Computed values

At the r²SCAN+rVV10 level, the reaction Mg-O-H* + AlMe3 → Mg-O-AlMe2* + CH4 (next cycle's ligand exchange; following O-H* + MgCp2 → O-Mg(C5H5)* + CpH and then O-Mg(C5H5)* + H2O → O-Mg(OH)* + CpH; the grafted Mg is bonded to two O and one OH of the surface) on (101)-oriented alpha-cristobalite SiO₂ with a silanol number of 4.9 OH/nm2 (all single silanols) (simulation cell of area 1.63 nm²) (remark: this method missed its lab check on barriers; other bonds change too; the reference surface relaxed to a lower form; the starting fragment isn't quite the equation's; the surface rearranged as it relaxed) shows an activation barrier (from the adsorbed state) of 1.12 eV.

At the r2SCAN level, cubic BaSnO₃ (barium metastannate) (Pm3̄m) (cubic perovskite phase, loaded in tension along [100] under uniaxial-stress conditions) (remark: past the first instability in r2SCAN) shows a strain energy (at 7.5% tensile strain) of 47.9 meV/atom, a strain energy (at 10% tensile strain) of 78.7 meV/atom, a strain energy (at 12.5% tensile strain) of 113.8 meV/atom, a strain energy (at 15% tensile strain) of 151.9 meV/atom, a strain energy (at 17.5% tensile strain) of 192.0 meV/atom and a strain energy (at 20% tensile strain) of 233.2 meV/atom.

At the RPBE on rescaled r²SCAN geometries level, the Si_Ru + H_i defect complex in hexagonal Ru (elemental ruthenium) (P6₃/mmc) (96-atom host supercell) (remark: not checked against measurements) shows a binding energy (of the most stable configuration found, positive if they attract) of 0.037 eV.

At the r2SCAN level, a Ga atom (with a share of the trapped electrons; neighbours O at 1.86, 1.93 and 2.14 Å; nearest metal Zn at 2.33 Å; 1.82 Å from the defect) at an O vacancy holding one H (charge -1; as H on metal; the missing O was bonded to 1 In, 1 Ga and 2 Zn; nearest metals Ga at 1.8 Å, Zn at 1.8 Å, In at 2.4 Å, Zn at 2.4 Å and Ga at 2.6 Å) in amorphous indium gallium zinc oxide with an atomic ratio of In:Ga:Zn = 3:2:1 (remark: not checked against measurements; a learned potential made the glass; it may ionize in a larger cell; metals trap two of the electrons, and in HSE06 such forms are almost never as stable as charge +1; without the cell's charged background, about 0.2 eV higher per unit of positive charge; with the core hole its sign may differ) shows an initial-state Ga 1s binding-energy shift (relative to its element's mean in the defect-free film) of -0.18 eV and an initial-state Ga 1s binding-energy shift (relative to the same atom without the defect) of -0.52 eV.

At the HSE06-D3(BJ) level, the band of the antisymmetric Al-N stretch of NH bonded to three Al (one mode per cell) at the reacting site after the step O-H* + HfCl4 → O-HfCl3* + HCl on saturated AlN(101̄0) with one Al–OH bond per topmost Al and one N–H bond per topmost N (simulation cell of 0.9 nm²) (remark: the product may have lower forms) shows a harmonic wavenumber of 689 cm-1.

According to r2SCAN, boron at the Σ13 (320) symmetric tilt boundary about the [001] axis in fcc copper (boundary loaded with 1.45 solute atoms per nm²) (remark: this method missed its lab check) has a segregation energy from its most stable site in bulk Cu (negative if bound) (most stable site) of -1.58 eV.

According to r²SCAN+rVV10, the reaction Ge-O + CH3OH → Ge-OCH3 + H-O of one molecule with one Ge-O bond in amorphous GeO2 (at one 1.76 Å bond picked as typical, with the attacked Ge bonded to 4 O, and the leaving O to 2 Ge at an angle of 126° to the bond, in the product) (remark: a learned potential made the glass; the attacked bond doesn't fully break) has a Bader charge of the attacked Ge of 2.49 e, a Bader charge of the leaving O of -1.27 e, a Bader charge of the molecule's O of -1.17 e and a Bader charge of the transferred H of 0.67 e.

At the HSE06 level, a regular Ge-Ge bond with added 2 H near the interface of nitrided GeO2 on Ge(001) (1.1 Å into the Ge from interface 2) (remark: one site in one model; this method missed its lab check) shows an isotropic Ge-73 hyperfine coupling of the atom with the most spin (charge state +1) of -284.0 MHz.

According to r²SCAN+rVV10, the originally bare (010) face of alpha-MoO₃ after uptake of 5.4 HF molecules per square nanometer (cell area 1.29 nm²) (remark: a rebuilt layer, which a real surface needn't reach; from a provisional projection; the slab may be too thin) has a mean F-Mo ICOHP (added F bonded to 1 Mo) of -5.37 eV and a mean F-Mo bond order ICOBI (added F bonded to 1 Mo) of 0.68.

At the r2SCAN level, an O atom (bonded to 1 In and 2 Ga at 1.78 to 2.11 Å) in In-Ga-O in the amorphous phase (In:Ga at. ratio 1:5) (quenched structure 3, no defects) (remark: such values missed their lab check; a learned potential made the glass) shows a quadrupole coupling C_Q of ¹⁷O of 5.70 MHz and a field-gradient asymmetry η of 0.14.

According to r2SCAN, an O atom (bonded to 2 Ga and 1 Zn; 3.18 Å from the defect) at an O vacancy (charge 0; the missing O was bonded to 1 Ga and 2 Zn; nearest metals Ga at 1.5 Å, Zn at 1.7 Å, Zn at 2.2 Å, Zn at 3.1 Å and Zn at 3.2 Å) in amorphous In-Ga-Zn oxide (In:Ga:Zn = 1:1:4) (remark: not checked against measurements; a learned potential made the glass; with the core hole its sign may differ) has an initial-state O 1s binding-energy shift (relative to its element's mean in the defect-free film) of 0.15 eV and an initial-state O 1s binding-energy shift (relative to the same atom without the defect) of -0.20 eV.

According to rev-vdW-DF2, the band of the antisymmetric deformation of GeH3 bonded to Ge (mixed with the antisymmetric deformation of GeH3 bonded to Si; 2 modes per cell) at the reacting site after the step Ge2H6(g) → GeH3* + GeH3* (at two bonded surface atoms (bare Si and bare Ge)) on Si(110) surface with all other sites capped by H (simulation cell of 1.3 nm²) (remark: not checked against measurements; the product may have lower forms) has an infrared intensity (per cell, field normal to the surface) of 0.5 km/mol.

At the PBEsol ΔSCF on HSE06 geometries level, an In atom (bonded to 4 O at 2.17 to 2.31 Å and 1 Zn at 2.65 Å; 1.9 Å from the defect's centre; 1.4 Å into the amorphous In3GaZn2O8 from the interface) at an O vacancy (charge 0; 0.4 Å into the amorphous HfO2 from the interface) in a stack of amorphous HfO₂ film on amorphous In₃GaZn₂O₈ (remark: atoms' shifts narrowly missed their lab check; one small model of the interface) shows a core-level In 3d binding-energy shift (relative to the mean line inside the amorphous In3GaZn2O8 without the defect) of -0.58 eV, an initial-state part of the In 3d shift (relative to the mean line inside the amorphous In3GaZn2O8 without the defect) of -0.19 eV and a final-state (screening) part of the In 3d shift (relative to the mean line inside the amorphous In3GaZn2O8 without the defect) of -0.39 eV.

At the HSE06 ΔSCF on r²SCAN+rVV10 geometries level, an F atom (bonded to Ga and In of the surface) of reacted ClF3 (split into Cl (on As and In), F (on Ga), F (on In) and F (on Ga and In)) on bare In₀.₅Ga₀.₅As (110) substrate (θ = 0.69 nm⁻²) (remark: its lab check passed, but had no case like this; the alloy is an ordered stand-in; other products may be lower) shows a core-level F 1s binding energy (from the vacuum level of the adsorbate-free surface, calibrated to one measured line) of 688.82 eV.

According to rev-vdW-DF2, an ordered monolayer of the carboxylic acid C12H22O2 (R-COOH → RCOO* + ½ H2, R = undec-10-enyl) on (110) face of bare tungsten (remark: this kind of calculation missed its lab check; at one density or more, a carboxylate has bent over, and binds through its carbon too) has a packing density with the lowest energy per molecule (out of 3.54, 4.04 and 4.72) of 3.54 molecules/nm².

According to binary-encounter-Bethe (BEB) theory on G0W0 levels//ωB97X-D3(BJ), gaseous TaCl3(OiPr)2 (name: trichlorodiisopropoxotantalum) (remark: not checked against measurements) has a total electron-impact ionization cross section at 12 eV of 0.704 Å², a total electron-impact ionization cross section at 15 eV of 4.38 Å², a total electron-impact ionization cross section at 20 eV of 12.4 Å², a total electron-impact ionization cross section at 30 eV of 23.9 Å², a total electron-impact ionization cross section at 50 eV of 33.2 Å² and a total electron-impact ionization cross section at 70 eV of 35.2 Å².

According to PBE0-D3(BJ)/SMD//B3LYP-D4, the aqueous cleavage of the Si-Cl bond of Si(SiH3)3-Cl (a cluster model of silicon after a halogen's etch) by HO2⁻ (keeping its O-O bond) (explicit solvation by 3 further H2O, 1 mol dm⁻³ etchant, associative mechanism as an alternative to the lowest route found) (remark: this method missed its lab check; rough, as a constrained structure stands in for a saddle) has a Gibbs energy barrier at 25 °C (largest rise from the reactants or any minimum reached first) of 29.6 kJ/mol.

According to r2SCAN, an O vacancy near the interface of HfO2/SiO2 on Si0.75Ge0.25(001) strained to Si (2.6 Å into the amorphous SiO2 from interface 1, the upper (001) face of Si0.75Ge0.25 against SiO2, total charge 0, reaction: among the atoms of Si-Si + a free H atom, a step that breaks Si-H and forms Si-Si and Si-H) (remark: one path at one site in one model; not checked against measurements) has an energy of the final state relative to the neutral site alone and a free H atom of -2.79 eV.

At the r²SCAN+rVV10 level, Y-doped layered hexagonal AlN (33.3% of cation sites, layers held flat) (epitaxially strained to the (0001) plane of the wurtzite phase at +2% biaxial strain, single Al₃₂Y₁₆N₄₈ SQS) (remark: not checked against measurements) shows an energy relative to the wurtzite film of 236.6 meV per formula unit.

At the optB86b-vdW on r²SCAN geometries level, Sn_Nb in hexagonal NbB₂ (niobium diboride) (P6/mmm) (remark: not checked against measurements) shows a solution energy (against bulk Sn and bulk Nb) of 6.72 eV.

According to LDA on r²SCAN+rVV10 geometries, a substrate-free HfO₂ film 6 cation layers thick, cut parallel to the (111) plane of the monoclinic P21/c crystal (unpassivated slab, 1 Ti in place of Hf per 49 Å² in-plane cell, dopants in the second cation plane from the surface) (remark: the same calculation in r2SCAN+rVV10 missed its lab check) has a segregation energy from the film's middle (negative if favorable) of -0.138 eV per Ti.

According to r2SCAN, interfacial Sn in the Mo(110)/N-TiN(111) coincidence interface (N-terminated TiN) (one solute atom per 0.98 nm², with TiN strained 0.2% and -2.7% to fit a 14:13 surface-cell match at 0.8° rotation) (remark: not checked against measurements; an idealized interface, with no sites tried inside the TiN) has a segregation energy from a substitutional site in bulk Mo (negative if bound) (most stable site) of -0.40 eV.

According to r²SCAN + Landauer transport, a Σ5 (001) coincidence-site-lattice twist boundary decorated with tin in body-centred cubic molybdenum (substituted for Mo, areal solute concentration 1.01 atoms/nm²) (remark: this method missed its lab check on pure metals' clean boundaries; may not be converged) has a specific resistance added to the clean boundary's of 0.010 fΩ m², a specific resistance of 1.12 fΩ m², a mean electron reflection probability of 58.2 % and a Landauer conductance per area of 0.5171 ×10¹⁵ S/m².

According to r²SCAN+rVV10, Sr₅Sn₄O₁₃ in the Ruddlesden-Popper structure (stress-free, space group Cmc21) (remark: not checked against measurements) has a mean bond length of Sr of 2.654 Å, a shortest bond of Sr of 2.423 Å, an effective coordination number of Sr of 7.8, a largest displacement of Sr from its ideal site of 0.16 Å, a mean bond length of Sn of 2.055 Å and a shortest bond of Sn of 2.044 Å.

According to DD-PBE0 + transition-state theory with r²SCAN prefactors, Cl interstitial in low-density amorphous InGaZnO₄ (5.24 g/cm³) (site average) (remark: a learned potential made the glass; not checked against measurements; a lower hop is often missed; one hop doesn't show how mobile it is; leaves out hops that are too fast for the theory, which lowers the mean) has a log10 of the lowest-barrier hop's rate per second (charge -1, Cl moves to another place, at 100 °C) of 2.6, a log10 of the lowest-barrier hop's rate per second (charge -1, Cl moves to another place, at 250 °C) of 5.5 and a log10 of the lowest-barrier hop's rate per second (charge -1, Cl moves to another place, at 400 °C) of 7.1.

According to TASK on r²SCAN geometries, Ga-site-doped GaAs (F-43m) with 3.4×10²⁰ Ca atoms per cm³ (1.56% of that sublattice) (neutral dopants in a periodic supercell, undoped r2SCAN lattice parameters, without SOC) (remark: not checked against measurements) has a Fermi level below the valence band edge (undoped host with as many holes in rigid bands) of 0.151 eV and a density of states at the Fermi level (undoped host with as many holes in rigid bands) of 3.5e+21 per eV per cm³.

At the LAK with a full core hole on r²SCAN geometries level, an O atom (neighbours In at 2.18 Å (which has 6 O), In at 2.25 Å (6 O), In at 2.25 Å (7 O), In at 2.28 Å (6 O)) in In-Zn-O in the amorphous phase (In:Zn at. ratio 5:1) (quenched sample no. 6, free of defects, convolved with a 1 eV broadening function, energies calibrated on the observed peak of ZnO) (remark: not checked against measurements; a learned potential made the glass) shows a peak cross-section of the O K-edge absorption (1st of 3 peaks) of 1.34 Mb, a peak cross-section of the O K-edge absorption (2nd of 3 peaks) of 0.59 Mb and a peak cross-section of the O K-edge absorption (3rd of 3 peaks) of 0.52 Mb.

According to HSE06 ΔSCF on r²SCAN+rVV10 geometries, a C atom (in CH3; bonded to 3 H, and to In of the surface) of the adsorbed product of the step InMe3 → InMe2* + Me* on bare InAs(110) (coverage 0.64 per nm²) (remark: not checked against measurements; the product may have lower forms) has a core-level C 1s binding-energy shift (relative to C bonded to 3 H and In in gaseous InMe3) of -1.63 eV.

According to r2SCAN, TiAl (P4/mmm) (L10 structure, in shear on (001) along [100], other stresses relaxed) (remark: not checked against measurements; run without spin, though a magnetic state lies lower at the highest stress; approximate; only a few wavevectors were tested) has a true stress at the first instability (by a soft phonon) of 17.4 GPa and an engineering shear strain at the first instability of 19.1 %.

At the PBEsol with a finer k-mesh on r²SCAN+rVV10 geometries level, a shorted capacitor of polar (Pca21) Hf0.5Zr0.5O2 (001) between TaC(001) electrodes (8 cation planes thick, ordered alloy, rock-salt TaC strained to fit the film, abrupt single-domain model, polarization counted from cubic fluorite) (remark: the same calculation in HSE06 missed its lab check; the electrode is strained by up to 5.3%) shows an electron barrier (interface that the polarization points away from) of 2.51 eV, an electron barrier (interface that the polarization points toward) of 1.07 eV, a hole barrier (interface that the polarization points away from) of 1.55 eV and a hole barrier (interface that the polarization points toward) of 2.99 eV.

At the r²SCAN on an unrelaxed geometry taken from a crystal level, gaseous Nb(C9H18N)4 (C9H18N has SMILES CC(C)(C)C(=[N-])C(C)(C)C) (from the crystal with space group Pnna, 4 formula units per primitive cell) shows an energy of the S = 3/2 state relative to the S = 1/2 state of 275 kJ/mol.

At the rev-vdW-DF2 level, a single Ag adatom on graphene under 1.5% of biaxial tension (remark: the same calculation in r2SCAN+rVV10 missed its lab check on barriers) shows a hopping diffusion barrier in the easiest direction of 0.001 eV.